Simulation summary

r2SCAN+rVV10+SOC run on rhombohedral I2 La2 Pb1 [R-3m], nanosheet, layer count 2 finished: cleavage energy = 0.20 J/m²
PET-MAD-S 1.6+D3(BJ) (machine-learned potential) run on trigonal Al1 Cl1 S1 [P3m1], nanosheet, layer count 3 finished: cleavage energy = 0.40 J/m²